{"compound": "K2MnHf2Se6", "space_group": "C2/m", "method": "r²SCAN+rVV10", "m*h,b [m_e]": 1.6, "a-axis hole mass mh,a [m_e]": 2.9}
{"compound": "Na4HgSb2", "space_group": "R-3m", "method": "r²SCAN+rVV10", "effective mass of holes in the a–b plane [m_e]": 0.84, "effective mass of holes in the c direction [m_e]": 1.2}
{"compound": "Rb2PdF6", "space_group": "P6_3mc", "method": "r²SCAN", "effective mass of holes in the a–b plane [m_e]": 23}
{"compound": "KLiTiF6", "space_group": "P312", "method": "r²SCAN", "effective mass of holes in the a–b plane [m_e]": 41, "effective mass of holes in the c direction [m_e]": 32}
{"compound": "Fr2PbO3", "space_group": "Cmcm", "method": "r²SCAN", "effective mass of holes in the c direction [m_e]": 4.5, "a-axis hole mass mh,a [m_e]": 16, "m*h,b [m_e]": 21}
{"compound": "ZrW2O8 (zirconium tungstate)", "space_group": "C2/m", "method": "r²SCAN+rVV10", "hole mass mh at 5 degrees from [101] [m_e]": 1.6, "hole mass mh at 26 degrees from [10−1] [m_e]": 2.7, "m*h,b [m_e]": 3.7}
{"compound": "Li2WO3(TeO3)", "space_group": "P2_1/c", "method": "r²SCAN", "hole effective mass at 6° from the a* axis [m_e]": 1.1, "hole effective mass at 6° from the c axis [m_e]": 1.9, "m*h,b [m_e]": 4.5}
{"compound": "C15H16F3NO4", "space_group": "P-1", "method": "r²SCAN+rVV10", "hole mass mh at 25 degrees from [110] [m_e]": 2.2, "hole mass mh at 8 degrees from [1−10] [m_e]": 5.8}
{"compound": "YMnInSe3", "space_group": "P2_1/m", "method": "r²SCAN+rVV10", "m*h,b [m_e]": 0.69, "a-axis hole mass mh,a [m_e]": 0.96, "mh* (⊥ ab plane) [m_e]": 1.2}
{"compound": "CsLaPo2", "space_group": "R-3m", "method": "r²SCAN+rVV10", "effective mass of holes in the a–b plane [m_e]": 0.50, "effective mass of holes in the c direction [m_e]": 2.4}
{"compound": "AgIn(SO4)2", "space_group": "C2/m", "method": "r²SCAN", "hole mass mh at 13 degrees from [101] [m_e]": 4.6, "m*h,b [m_e]": 4.9, "hole mass mh at 19 degrees from [10−1] [m_e]": 33}
{"compound": "Ba12SrCa3Ru8O36", "space_group": "P-3m1", "method": "r²SCAN", "effective mass of holes in the a–b plane [m_e]": 5.3}